Computed values

Within RPBE-D3//r²SCAN+rVV10, N<sub>2</sub> at the mono-H-terminated Si(110) surface, one H per topmost Si (0.80 intact molecules per nm²) (remark: not checked against measurements) is found to have an E<sub>slab</sub>+ads − E<sub>slab</sub> − E<sub>ads</sub>,free of -0.09 eV.
HF on an AlN(0001) slab with NH<sub>2</sub> on three out of four top Al atoms and NH<sub>3</sub> on the others (1.00 intact molecules per nm²) was studied in ωB97M-V//r²SCAN+rVV10 (remark: not checked against measurements; the slab has an unscreened polarization field; at best metastable, as a reacted form is lower in r2SCAN+rVV10), where its E<sub>slab</sub>+ads − E<sub>slab</sub> − E<sub>ads</sub>,free equals -0.34 eV.
Within r²SCAN+rVV10, PF3 adsorbed on α-cristobalite SiO2(101) with 4.9 single silanols per nm² (coverage 0.61 per nm², intact) (remark: this method missed its lab check) is found to have an E<sub>slab</sub>+ads − E<sub>slab</sub> − E<sub>ads</sub>,free of -0.33 eV.
CH4 adsorbed on bare Al(111) (coverage 0.91 per nm², intact) was studied in vdW-DF2 (remark: the same calculation in r2SCAN+rVV10 missed its lab check), where its E<sub>slab</sub>+ads − E<sub>slab</sub> − E<sub>ads</sub>,free equals -0.13 eV.
Within ωB97M-V//r²SCAN+rVV10, Cl<sub>2</sub> on fluorinated α-Al<sub>2</sub>O<sub>3</sub>(0001), bridging F density 15.3 × 10¹⁴ cm⁻² (0.73 intact molecules per nm²) (remark: not checked against measurements) is found to have an E<sub>slab</sub>+ads − E<sub>slab</sub> − E<sub>ads</sub>,free of -0.19 eV.
Within RPA+rSE@PBEsol//r²SCAN+rVV10, AlCl3 adsorbed on Si0.5Ge0.5(100)-(2×1), with one Cl on each dimer atom (coverage 0.82 per nm², intact) (remark: not checked against measurements; one random arrangement of the alloy; counts from the monomer, though the vapour can be largely dimers) is found to have an E<sub>slab</sub>+ads − E<sub>slab</sub> − E<sub>ads</sub>,free of -0.67 eV.
Within RPBE-D3//r²SCAN+rVV10, 1,2,4-triazole adsorbed on hydroxylated monoclinic HfO2(-111), with 2.3 terminal OH and 2.3 bridging OH per nm² (0.76 intact molecules per nm²) (remark: not checked against measurements) is found to have an E<sub>slab</sub>+ads − E<sub>slab</sub> − E<sub>ads</sub>,free of -1.38 eV.
HF adsorbed on fluorinated hexagonal La2O3(0001), with 15.0 F per nm² (0.83 intact molecules per nm²) was studied in RPBE-D3//r²SCAN+rVV10 (remark: not checked against measurements; one of several forms of this termination; the surface is metastable, as it has a lower form), where its E<sub>slab</sub>+ads − E<sub>slab</sub> − E<sub>ads</sub>,free equals -0.40 eV.
the C<sub>2</sub>H<sub>6</sub>/β-Si<sub>3</sub>N<sub>4</sub>(0001) adsorption system with site densities of 6.0 per nm² for OH and 6.0 per nm² for NH (0.67 intact molecules per nm²) was studied in rev-vdW-DF2//r²SCAN+rVV10 (remark: not checked against measurements; the surface is metastable, as it has a lower form), where its E<sub>slab</sub>+ads − E<sub>slab</sub> − E<sub>ads</sub>,free equals -0.21 eV.
TiCl<sub>4</sub> on clean Pt(111) (0.94 intact molecules per nm²) was studied in vdW-DF2 (remark: the same calculation in r2SCAN+rVV10 missed its lab check), where its E<sub>slab</sub>+ads − E<sub>slab</sub> − E<sub>ads</sub>,free equals -0.66 eV.
CH3F adsorbed on W(110) was studied in r²SCAN+rVV10//rev-vdW-DF2 (remark: the same calculation in rev-vdW-DF2 missed its lab check), where its chemisorption or physisorption energy (negative if bound) equals -0.47 eV and its formation energy E<sub>f</sub> with respect to gaseous CH<sub>4</sub>, HF and H<sub>2</sub> equals 0.73 eV.
Within ωB97M-V//r²SCAN+rVV10, H2S adsorbed on hydroxylated monoclinic ZrO2(-111), with 4.5 bridging OH per nm² (coverage 0.75 per nm², intact) (remark: not checked against measurements; at best metastable, as a reacted form is lower in r2SCAN+rVV10) is found to have an E<sub>slab</sub>+ads − E<sub>slab</sub> − E<sub>ads</sub>,free of -0.71 eV.
Within rev-vdW-DF2, Rh(211) with adsorbed SiH<sub>3</sub>OC(CH<sub>3</sub>)(CHC(CH<sub>3</sub>)(O)) (remark: this method missed its lab check; a lower, chelated state may have been missed) is found to have a chemisorption or physisorption energy (negative if bound) of -2.39 eV and a formation energy w.r.t. CH<sub>4</sub>(g) + H<sub>2</sub>O(g) + SiH<sub>4</sub>(g) + H<sub>2</sub>(g) of 2.76 eV.
Within rev-vdW-DF2, GaF<sub>3</sub> on clean Cu(111) (1.14 intact molecules per nm²) (remark: the same calculation in r2SCAN+rVV10 missed its lab check) is found to have an E<sub>slab</sub>+ads − E<sub>slab</sub> − E<sub>ads</sub>,free of -1.41 eV.
Ru(acac)3 on Ru(0001) precovered with 12.6 × 10¹⁴ Si atoms/cm² (1.59 nm² cell, acac: acetylacetonate) was studied in optB88-vdW//rev-vdW-DF2 (remark: the same calculation in rev-vdW-DF2 missed its lab check on clean surfaces; the surface itself rearranges; an adsorbed state may be short-lived; the layer has a lower arrangement that the search missed; the search may have missed a lower arrangement of the layer), where its chemisorption or physisorption energy (negative if bound) equals -1.13 eV.
Within rev-vdW-DF2, MoCl<sub>3</sub> adsorbate on Mo<sub>5</sub>Si<sub>3</sub>(110), Si-terminated (remark: this method missed its lab check) is found to have a chemisorption or physisorption energy (negative if bound) of -4.93 eV and a formation energy referenced to solid Mo and gas-phase HCl and H<sub>2</sub> of -3.84 eV.
Within RPBE//rev-vdW-DF2, SiCl3OC(CH3)(CHC(CH3)(O)) adsorbed on Si-terminated MnP-type RhSi(011) (axes b < a < c) (remark: the same calculation in rev-vdW-DF2 missed its lab check; a lower, chelated state may have been missed) is found to have a chemisorption or physisorption energy (negative if bound) of -0.37 eV and a ΔE<sub>f</sub> (references: CH<sub>4</sub>(g), H<sub>2</sub>O(g), SiH<sub>4</sub>(g), HCl(g), H<sub>2</sub>(g)) of 3.68 eV.
Within RPBE//rev-vdW-DF2, AlBr adsorbed on Al-terminated γ-TiAl(110) (remark: the same calculation in rev-vdW-DF2 missed its lab check) is found to have a chemisorption or physisorption energy (negative if bound) of -2.05 eV and a formation energy referenced to solid Al and gas-phase HBr and H<sub>2</sub> of -1.73 eV.
a SiFI₃ surface species on tetragonal MoSi₂(110) with Mo and Si in the outermost layer was studied in optB88-vdW//rev-vdW-DF2 (remark: the same calculation in rev-vdW-DF2 missed its lab check), where its chemisorption or physisorption energy (negative if bound) equals -3.14 eV and its formation energy w.r.t. HF(g) + SiH<sub>4</sub>(g) + HI(g) + H<sub>2</sub>(g) equals -6.41 eV.
Within rev-vdW-DF2, AlH2I adsorbed on Al-terminated θ-CuAl2(001) (remark: this method missed its lab check) is found to have a chemisorption or physisorption energy (negative if bound) of -1.93 eV and a formation energy referenced to solid Al and gas-phase HI and H<sub>2</sub> of -1.98 eV.
atomic N adsorbed on TiN(111), with a full layer of O in the places of the next N (θ = 1.08 nm⁻²) was studied in RPBE (remark: not checked against measurements; an idealized termination; a bond of the surface opens), where its E<sub>slab</sub>+ads − E<sub>slab</sub> − E<sub>ads</sub>,free equals -2.40 eV and its binding energy relative to ½ N<sub>2</sub> (negative = more stable than ½ N<sub>2</sub>) equals 2.66 eV.
Within ωB97M-V//r²SCAN+rVV10, H adatom on clean α-MoO<sub>3</sub>(010) (θ = 0.77 nm⁻²) (remark: not checked against measurements) is found to have an E<sub>slab</sub>+ads − E<sub>slab</sub> − E<sub>ads</sub>,free of -2.84 eV and a binding energy relative to ½ H<sub>2</sub> (negative = more stable than ½ H<sub>2</sub>) of -0.49 eV.
SiH<sub>4</sub> on hydroxylated rutile SnO<sub>2</sub>(110) (4.7 terminal OH, 4.7 bridging OH per nm²) (0.78 intact molecules per nm²) was studied in r²SCAN+rVV10 (remark: not checked against measurements; depends on the slab's thickness), where its E<sub>slab</sub>+ads − E<sub>slab</sub> − E<sub>ads</sub>,free equals -0.25 eV.
AlMe3 adsorbed on bare Ge(100), with buckled dimers (p(2×2)) (0.78 intact molecules per nm²) was studied in HSE06-D3//r²SCAN+rVV10 (remark: the same calculation in r2SCAN+rVV10 missed its lab check; counts from the monomer, though the vapour can be largely dimers; at best metastable, as a reacted form is lower in r2SCAN+rVV10), where its E<sub>slab</sub>+ads − E<sub>slab</sub> − E<sub>ads</sub>,free equals -0.91 eV.
Within rev-vdW-DF2//r²SCAN+rVV10, AlMe3 adsorbed on fluorinated anatase TiO2(001), with 4.7 terminal F per nm² (0.78 intact molecules per nm²) (remark: not checked against measurements; the real surface's reconstruction is left out; counts from the monomer, though the vapour can be largely dimers; at best metastable, as a reacted form is lower in r2SCAN+rVV10) is found to have an E<sub>slab</sub>+ads − E<sub>slab</sub> − E<sub>ads</sub>,free of -1.11 eV.
Ti(NMe2)4 adsorbed on θ-TaN(0001), with a full layer of NH in the places of the next N (1.12 intact molecules per nm²) was studied in rev-vdW-DF2 (remark: not checked against measurements; an idealized termination), where its E<sub>slab</sub>+ads − E<sub>slab</sub> − E<sub>ads</sub>,free equals -0.75 eV.
Zn(C<sub>2</sub>H<sub>5</sub>)F on the (110) surface of molybdenum was studied in RPBE//rev-vdW-DF2 (remark: the same calculation in rev-vdW-DF2 missed its lab check; some starts fell apart, so it may be short-lived), where its chemisorption or physisorption energy (negative if bound) equals -0.53 eV and its reaction energy to form it from solid zinc and gaseous CH<sub>4</sub>, HF and H<sub>2</sub> equals 1.13 eV.